Simulation summary

Crystal & System & Theory & Remark & Result \\
\hline
interstitial H near the Si(001)/Si$_{3}$N$_{4}$ interface & 0.4 Å from interface 1 on the amorphous Si$_{3}$N$_{4}$ side, Fermi level at the Si VBM, H$_{2}$ molecules as reference, 1 N neighbours (q = +1), 1 Si neighbours (q = -1) & r²SCAN & one site in one model; its rebonding leaves an atom further out short of a bond; not checked against measurements & ΔE$_{f}$, charge state 0 1.20 eV \\
Si(CH3)2(OC(CF3)(CHC(CF3)(O))) adsorbed on Cu(111) & - & r²SCAN+rVV10//rev-vdW-DF2 & the same calculation in rev-vdW-DF2 missed its lab check & formation energy referenced to gas-phase CH$_{4}$, SiH$_{4}$, H$_{2}$O, HF and H$_{2}$ 9.02 eV \\
substitutional chlorine impurity (Cl_O) in low-density (5.24 g cm⁻³) amorphous InGaZnO$_{4}$ & in place of an O atom that was bonded to two Zn (1.99, 2.00 Å) and two In (2.05, 2.16 Å) & HSE06 & a learned potential made the glass; not checked against measurements; one site in one model; includes a lasting rearrangement of the glass & Fermi level, counted upwards from the conduction band minimum, at which the ion takes two electrons and parts into a neutral O vacancy and a distant ion (charge +1) 0.26 eV \\
Ru(0001) B step with a triangular microfacet, Ta at every third edge position and a single Ru adatom at it & - & transition-state theory on r²SCAN+rVV10 with PBEsol's prefactor & this method missed its lab check on barriers; the program warned about an electronic state; the slab's magnetism may be an artefact; the added element's arrangement is assumed & hop frequency per pathway along the bottom of the step at 25 °C 2.2 s⁻¹; hop frequency per pathway along the bottom of the step at 100 °C 550 s⁻¹; hop frequency per pathway along the bottom of the step at 250 °C 300000 s⁻¹; hop frequency per pathway along the bottom of the step at 400 °C 9.7e+06 s⁻¹ \\